Simulation summary

Sn6Fe6Sc (10-11) surface (space group P6/mmm, No. 191), terminated by 2 Sn, with 3 Fe beneath by r²SCAN -> surface energy 1.07 J/m2
CePd2Si2 (space group I4/mmm), dilute Sc solute by r²SCAN (remark: it replaces Ce) -> heat of solution at saturation 0.19 eV, change of volume -8.0 Å³ per solute atom
NbCu3SeS3 (11-20) surface (space group R3m, No. 160), terminated by half a layer of Cu2S2, with CuNbSeS beneath by r²SCAN -> outer atoms move out from slab middle (S) 0.01 Å, outer atoms move out from slab middle (Cu) -0.38 Å
Ta2ZnBa3O9 (0001) surface (space group P-3m1, No. 164), terminated by half a layer of Zn, with Ba beneath by r²SCAN -> empty surface states below conduction bottom 0.61 eV, tensile surface stress averaged over directions -1.3 N/m
Eu2BiS4 (space group Pnma), (001) surface, ending in S over S and Eu by r²SCAN -> surface energy 0.54 J/m2
scheelite-type YVO4 (space group I41/a), Cl on O's site by r2SCAN with HSE06 band edges -> unpaired electrons (charge +1) 0.00, unpaired electrons (charge 0) 1
InAs, substitutional antimony on the indium site (Sb(In)), at the allowed chemical potentials that minimize its formation energy by r2SCAN+rVV10 with HSE06 band edges (remark: further charges may be stable) -> formation energy with Fermi level in mid gap 0.67 eV
GaAs, antimony hopping between interstitial positions, +1 charge state by HSE -> migration barrier (in all three dimensions) 0.92 eV
Ir2FeBa3O9 (10-11) surface (space group P6_3/mmc, No. 194), Fe-terminated, with Ba2O6 beneath by r²SCAN -> work function 3.94 eV
GaP, S migration by the vacancy mechanism, zinc-blende, on P's site, paired with a vacancy of P, charge -2 by HSE (remark: this method missed its lab check) -> migration barrier (in all three dimensions) 3.00 eV
1T-ZrS2 (space group P-3m1, No. 164), neutral zirconium vacancy (V(Zr)), Zr-rich conditions by r2SCAN+rVV10 -> defect formation energy 8.06 eV
Li2Ag4P6O18·2H2O (1 0 1) surface (space group P-1, No. 2), H-terminated, with half a layer of O, Li, AgH, O and O beneath, from the bulk band edges by r²SCAN -> ionization energy 5.45 eV
U2PtC2 (space group I4/mmm), (110) surface, ending in U2PtC2 over U2PtC2 by r²SCAN -> moment within spheres of topmost atoms (U) 1.52 μB
Zn4B6O13 (space group I-43m, No. 217), oxygen vacancy (V(O)), at (x, y, z) = (0.14, 0.14, 0.42), Wyckoff 24g by DD-RSH-CAM (remark: further charges may be stable) -> transition level above valence band (+2/0) 5.41 eV, transition level below conduction band (+2/0) 2.17 eV
BeGeP2 (space group I-42d), Ge on Be's site by HSE (remark: further charges may be stable) -> transition level above valence band (+2/+1) 1.43 eV, transition level below conduction band (+2/+1) 0.19 eV, transition level above valence band (+1/0) 1.57 eV, transition level below conduction band (+1/0) 0.05 eV
Sc0.25Mn0.75B2 (space group P6/mmm, No. 191), substitutionally disordered alloy by r²SCAN -> mean nearest neighbour distances (Sc–B) 2.40 Å, mean nearest neighbour distances (Mn–B) 2.36 Å